DFT results

| compound | space group | theory | result |
|---|---|---|---|
| trigonal TiMn$_{2}$O$_{6}$ | P$\bar{3}$1m, no. 162 | r²SCAN+U | Mn root mean square displacement (1D RMSD) at 0 K 0.034 Å; Ti root mean square displacement (1D RMSD) at 0 K 0.039 Å; O root mean square displacement (1D RMSD) at 0 K 0.050 Å |
| rhombohedral Ru$_{3}$ZrBa$_{4}$O$_{12}$ | R$\bar{3}$m, no. 166 | r²SCAN | wavenumber shift per unit pressure of the highest-lying mode 8.8 cm-1/GPa; mode gamma of the highest-energy phonon 1.44; minimum mode Grüneisen parameter γ$_{min}$ (ω ≥ 50 cm-1) 0.18; bulk modulus of elasticity 131 GPa |